{"compound": "amorphous multicomponent oxide with In, Ga and Zn cations in a mole ratio of 3:2:1", "system": "O atom (neighbours Zn at 1.99 Å (which has 4 O), In at 2.16 Å (5 O), In at 2.17 Å (6 O), In at 2.46 Å (3 O); 2.4 Å from the defect) at an O vacancy (charge 0; the missing O was bonded to 3 In and 1 Ga; nearest metals In at 1.4 Å, Ga at 2.1 Å, In at 2.3 Å, In at 2.6 Å and Zn at 3.3 Å), 1 eV broadening, energies calibrated against the measured ZnO peak", "method": "r2SCAN with half a core hole", "remark": "not checked against measurements; a learned potential made the glass; it may ionize in a larger cell", "X-ray absorption cross-section σ at O K-edge peak 1 of 2 [Mb]": 1.33, "O K-edge XAS peak cross-section (peak 2 of 2) [Mb]": 0.71}
{"compound": "amorphous InGaZnO4 of low density (5.53 g/cm³)", "system": "O atom (neighbours Ga at 1.88 Å (which has 4 O), Ga at 1.89 Å (5 O), Ga at 1.93 Å (5 O)), defect-free, quenched sample 7, 1 eV broadening, energy scale calibrated to ZnO's measured peak", "method": "LAK with a full core hole on r2SCAN geometries", "remark": "not checked against measurements; a learned potential made the glass", "X-ray absorption cross-section σ at O K-edge peak 1 of 2 [Mb]": 1.30, "O K-edge XAS peak cross-section (peak 2 of 2) [Mb]": 0.71}
{"compound": "amorphous multicomponent oxide with In, Ga and Zn cations in a mole ratio of 2:3:1", "system": "O atom (neighbours Ga at 1.90 Å (which has 3 O), Zn at 1.94 Å (4 O), In at 2.13 Å (5 O); 1.94 Å from the defect) at an O vacancy (charge 0; the missing O was bonded to 2 In, 1 Ga and 1 Zn; nearest metals Ga at 1.6 Å, In at 1.7 Å, Zn at 2.1 Å, In at 2.5 Å and In at 3.5 Å), 1 eV broadening, energies calibrated against the measured ZnO peak", "method": "r2SCAN with a full core hole", "remark": "not checked against measurements; a learned potential made the glass", "X-ray absorption cross-section σ at O K-edge peak 1 of 3 [Mb]": 1.05, "O K-edge XAS peak cross-section (peak 2 of 3) [Mb]": 0.87, "absolute height of the 3rd of 3 oxygen K-edge absorption peaks [Mb]": 0.51}
{"compound": "amorphous Ga-Zn-O with Ga:Zn = 2:1", "system": "O atom (neighbours Ga at 1.82 Å (which has 4 O), Ga at 1.91 Å (4 O), Ga at 1.92 Å (4 O); 1.72 Å from the defect) at an O vacancy (charge +2; the missing O was bonded to 2 Ga and 1 Zn; nearest metals Ga at 1.8 Å, Zn at 2.3 Å, Ga at 2.4 Å, Ga at 3.1 Å and Ga at 3.1 Å), 1 eV broadening, energies calibrated against the measured ZnO peak", "method": "r2SCAN with a full core hole", "remark": "not checked against measurements; a learned potential made the glass", "σ_abs at the only O K-edge peak [Mb]": 1.67}